r2SCAN predicts that monoclinic AuCdAlTe₃ (Cm) has an incompressibility of 49 GPa.